Computed values

RPBE on rescaled r²SCAN geometries gives one C atom captured by the Co monovacancy in cubic CoTi (#221) (C coordination: 2 Co + 4 Ti, incl. E_f(V_Co) vs. elemental Co, C source: CH4, H2 released) (remark: not checked against measurements; run without spin, though r2SCAN and PBEsol would make the crystal ferromagnetic; a site further from the vacancy may bind it more) a solution energy without ZPE correction of 1.74 eV and a solution energy including r2SCAN zero-point energy of 1.21 eV.
PBEsol on r²SCAN geometries gives the In_{Mo} defect in tetragonal MoSi2 (moly disilicide) (#139) (remark: not checked against measurements; may not be converged with the cell's size) a heat of solution of indium (references: bulk In and bulk Mo) of 5.29 eV.
r²SCAN+rVV10 on rescaled r²SCAN geometries predicts that one P atom captured by the Ti monovacancy in orthorhombic TiSi (titanium monosilicide) (#62) (P coordinated by 2 Si and 6 Ti, one Si displaced from its own site onto the Ti sublattice, vacancy formation energy included, P supplied by PH3 with H2 released, removed Ti referenced to elemental Ti) (remark: not checked against measurements) has a solution energy without ZPE correction of 3.50 eV and a solution energy including r2SCAN zero-point energy of 3.31 eV.
r2SCAN predicts that the Sn_{N} defect in tetragonal Ta4N3 (#139) (B1-derived structure with ordered vacancies, energetically preferred inequivalent site) (remark: not checked against measurements; the ideal crystal is unstable in this method) has a dissolution energy of Sn with bulk Sn and N2 as reference states of 10.50 eV.
RPBE on rescaled r²SCAN geometries gives the O_{i} defect in hexagonal HfB2 (hafnium diboride) (#191) (lowest-energy site, O coordinated by 1 B, O from H2O with H2 released) (remark: not checked against measurements) a solution energy without ZPE correction of 4.65 eV and a solution energy including r2SCAN zero-point energy of 4.49 eV.
RPBE on r²SCAN geometries gives Fe on Nb's site in NbB2 (P6/mmm) (remark: not checked against measurements) a heat of solution of iron (references: bulk Fe and bulk Nb) of 2.02 eV.
r2SCAN predicts that the Bi_{Mo} defect in cubic Mo3Al (#223) (remark: not checked against measurements) has a heat of solution of bismuth (references: bulk Bi and bulk Mo) of 4.16 eV.
r²SCAN+rVV10 on rescaled r²SCAN geometries predicts that O trapped at a vacancy of Ta in Ta2C (P-3m1) (O next to 5 Ta and 1 C, host C displaced off the lattice sites, including the vacancy's formation, O taken from O2 gas, removed Ta referred to the pure element) (remark: not checked against measurements) has a solution energy without ZPE correction of 1.72 eV and a solution energy including r2SCAN zero-point energy of 1.75 eV.
RPBE on rescaled r²SCAN geometries predicts that one P atom captured by the C monovacancy in cubic TiC (titanium(IV) carbide) (#225) (C vacancy creation plus P insertion beside 6 Ti, chemical potentials set by P2 gas and pure carbon) (remark: not checked against measurements) has a solution energy without ZPE correction of 0.35 eV and a solution energy including r2SCAN zero-point energy of 0.41 eV.
r2SCAN gives the Cd_{N} defect in orthorhombic MoN (molybdenum mononitride) (#62) (Δμi ≤ 0 and vacancy E_f ≥ 0 as the only bounds on the rich limits, no limits from other compounds) (remark: not checked against measurements; the perfect host can distort, which makes this less sure) a solution energy of Cd under Mo-rich conditions, relative to bulk Cd of 8.09 eV and a solution energy of Cd under N-rich conditions, relative to bulk Cd of 9.11 eV.
PBEsol on r²SCAN geometries gives a single La interstitial in silicon-rich amorphous SiN:H with 13% H content (q = +3, midgap Fermi level, mean over the most stable site in each supercell) (remark: not checked against measurements; the glass is a bond-switching model) an E_sol (ref. bulk La) of 0.58 eV and a solution energy referenced to the isolated La atom of -4.16 eV.
DD-PBE0 on r²SCAN geometries predicts that iridium interstitial in amorphous La2Hf2O7 (q = +3, midgap Fermi level, mean over the most stable site in each supercell) (remark: not checked against measurements; a learned potential made the glass; the glass settled further in some cells) has a solution energy referenced to the isolated Ir atom of -3.09 eV.